Computed values

Calculations on La2PtCu3Sn4 in P-4m2 with r²SCAN yield a lightness (L*) of 78, a CIE a* of -1, a b* coordinate in CIELAB colour space of 7 and a C* of 7. With r²SCAN, we obtain for LiAcPt2Ge2 in P-3m1 a lightness (L*) of 77, a CIE a* of 1, a b* coordinate in CIELAB colour space of 15 and a C* of 15. Calculations on HfTaAlC in P-6m2 with r²SCAN yield a lightness (L*) of 73, a CIE a* of 2, a b* coordinate in CIELAB colour space of -2 and a C* of 3. Calculations on Nb2Co2Al in P4/mbm with r²SCAN yield a lightness (L*) of 81, a CIE a* of 2, a b* coordinate in CIELAB colour space of 0.00 and a C* of 2. With r²SCAN, we obtain for SrRuRh2Ga4 in R-3m a lightness (L*) of 76, a CIE a* of -2, a b* coordinate in CIELAB colour space of 6 and a C* of 6. With r2SCAN+rVV10, we obtain for Bi2Nb3Se6 in P63/mcm a lightness (L*) of 68, a CIE a* of 0.00, a b* coordinate in CIELAB colour space of -1 and a C* of 1. Calculations on Hf4CuP in P4/mcc with r²SCAN yield a lightness (L*) of 79, a CIE a* of -1, a b* coordinate in CIELAB colour space of 2 and a C* of 2. Calculations on Y2Mg3Pd4 in P-3m1 with r²SCAN yield a lightness (L*) of 77, a CIE a* of -1, a b* coordinate in CIELAB colour space of 14 and a C* of 14. With r²SCAN, we obtain for Ba3Mg3In8 in Immm a lightness (L*) of 83, a CIE a* of 0.00, a b* coordinate in CIELAB colour space of -1 and a C* of 1. Calculations on Y2ScCu in Pnma with r²SCAN yield a lightness (L*) of 79, a CIE a* of -1, a b* coordinate in CIELAB colour space of 4 and a C* of 4. Calculations on BaZn2 in C2/m with r²SCAN yield a lightness (L*) of 77, a CIE a* of 2, a b* coordinate in CIELAB colour space of -4 and a C* of 4. With r²SCAN, we obtain for MgNiSn in F-43m a lightness (L*) of 77, a CIE a* of 4, a b* coordinate in CIELAB colour space of 12 and a C* of 13. Calculations on Pd5AgBi in P4/mmm with r²SCAN yield a lightness (L*) of 82, a CIE a* of 1, a b* coordinate in CIELAB colour space of 3 and a C* of 3. Calculations on BaMg2Ir in Cmcm with r²SCAN yield a lightness (L*) of 77, a CIE a* of 3, a b* coordinate in CIELAB colour space of 0.00 and a C* of 3. Calculations on Sc3Pd4In4 in Immm with r²SCAN yield a lightness (L*) of 79, a CIE a* of 2, a b* coordinate in CIELAB colour space of 9 and a C* of 9. With r²SCAN, we obtain for SrMgAgGa2 in Imm2 a lightness (L*) of 81, a CIE a* of -7, a b* coordinate in CIELAB colour space of 1 and a C* of 7. With r²SCAN, we obtain for Mg4HfPd5 in P4/mmm a lightness (L*) of 82, a CIE a* of 1, a b* coordinate in CIELAB colour space of 11 and a C* of 11. With r2SCAN+rVV10, we obtain for Ba2La4Sb3N2 in I4/mmm a lightness (L*) of 63, a CIE a* of 0.00, a b* coordinate in CIELAB colour space of -7 and a C* of 7. Calculations on Ca5GaAl4Si5 in P-6m2 with r²SCAN yield a lightness (L*) of 69, a CIE a* of -2, a b* coordinate in CIELAB colour space of -4 and a C* of 5. Calculations on Mg4NiPd2 in R-3m with r²SCAN yield a lightness (L*) of 85, a CIE a* of -3, a b* coordinate in CIELAB colour space of 3 and a C* of 5. Calculations on ScRhCuIn in F-43m with r²SCAN yield a lightness (L*) of 70, a CIE a* of 9, a b* coordinate in CIELAB colour space of -4 and a C* of 10. With r²SCAN, we obtain for Nb8Ru in I4/mmm a lightness (L*) of 84, a CIE a* of -1, a b* coordinate in CIELAB colour space of 3 and a C* of 4. Calculations on LiPt3B in P-62m with r²SCAN yield a lightness (L*) of 79, a CIE a* of 2, a b* coordinate in CIELAB colour space of -1 and a C* of 2. Calculations on ScHf3Cu2 in P4mm with r²SCAN yield a lightness (L*) of 79, a CIE a* of -4, a b* coordinate in CIELAB colour space of 2 and a C* of 5.